Computed values

| Crystal | Case | Theory | Remark | ¹¹⁵In NMR quadrupolar coupling parameter C_Q [MHz] |
|---|---|---|---|---|
| reduced-density amorphous InGaZnO4 (ρ = 5.53 g cm⁻³) | In atom (bonded to 5 O; 3.45 Å from the defect) at interstitial H (charge -1; as H on metal; nearest metals In at 1.8 Å, In at 2.1 Å, Zn at 2.9 Å, In at 3.4 Å and In at 3.5 Å) | HSE06 on r2SCAN geometries | such values missed their lab check, which had only other elements; a learned potential made the glass; usually not the lowest form at this charge; the sign means little, as η is near 1 | 246 |